Task: estimate the PBEsol result for NiCu (space group P4/nmm).
Answer: total magnetic moment per atom 0.23 μB per atom

Task: estimate the MACE-MPA-0 (machine-learned potential) result for ordered Hf0.5Zr0.5SiO4 (space group #119) ((110) in-plane biaxial strain of -2%).
Answer: strain energy per atom 9.278 meV per atom and mean biaxial stress (tension positive) -6.663 GPa

Task: estimate the PW91 result for a nanosheet of WTaSe4 (in-plane uniaxial ε = +2%, ⊥ shortest lattice translation, other dimensions kept constant).
Answer: N(E) within ~0.2 eV of E_F 0.504 states/eV per atom

Task: estimate the LDA result for PtNiS2 (space group R3m).
Answer: ΔH_f -0.37 eV per atom

Task: estimate the PET-MAD-S 1.6+D3(BJ) (machine-learned potential) result for PbGeF8 (space group #12) (remark: without LO-TO splitting).
Answer: highest-frequency Γ mode without LO–TO splitting 789 cm^-1

Task: estimate the PBEsol result for novgorodovaite (CaCH2O3Cl) ((001) in-plane biaxial strain of -2%) (remark: doubtful).
Answer: electron effective mass 2.72 m_e

Q: What does LDA give for tetragonal ZrOS (space group #129) ((001) in-plane biaxial strain of +2%) (remark: doubtful)?
A: The average ε_∞ is 10.51 and the mean long-wavelength refractive index is 3.242.

Task: estimate the LDA result for YIn3 (space group Pm-3m) (on the lattice of YTl3).
Answer: N(E) within ~0.2 eV of E_F 0.470 states/eV per atom, G_VRH 23.89 GPa, Hill Young's modulus E_H 61.66 GPa, elastic constant C11 80.65 GPa, elastic constant C12 33.15 GPa and elastic constant C44 23.99 GPa